DFT-PBE gives Ni₂CoLa₂ [Cmce] a largest on-site spin moment of 0.000 μ_B.
DFT-r2SCAN gives Fe₄YSr₂O₈ [Cmmm] a largest on-site spin moment of 3.850 μ_B.
DFT-PBE gives Co₃Li₄Si [R32] a largest on-site spin moment of 1.180 μ_B.
WC predicts that TaCo2 [Fd-3m] (remark: doubtful: the smearing may have much effect on the result) has a largest on-site spin moment of 0.000 μ_B.
r2SCAN+rVV10 predicts that FePb₂TeO₆ [Fm3̄m] has a largest on-site spin moment of 3.882 μ_B.
RPBE predicts that AlCoBi₂O₆ [Pmm2] (remark: not the ground state) has a largest on-site spin moment of 2.557 μ_B.
PBE+U gives Sr3NiSi2O8 [C2/c] a largest on-site spin moment of 1.820 μ_B.
DFT-PBEsol predicts that MnTiO₄ [Cmmm] has a largest on-site spin moment of 2.683 μ_B.
PBE+U predicts that vanadium monoselenide [Cmcm] (+3% biaxial strain in the (001) plane) has a largest on-site spin moment of 2.597 μ_B.
DFT-PBE predicts that ZnCo₈Fe₄Ge₃ [R3̄m] has a largest on-site spin moment of 2.890 μ_B.
DFT-PBEsol gives Mn₂Ca₂N [P4/mmm] (remark: doubtful: differences from other cells or methods may come from unequal k-meshes, smearings or other settings) a largest on-site spin moment of 3.866 μ_B.
DFT-PBE predicts that RuZrBa₂O₆ [Cmmm] (on the lattice of Ba2TiRuO6) (remark: doubtful) has a largest on-site spin moment of 0.705 μ_B.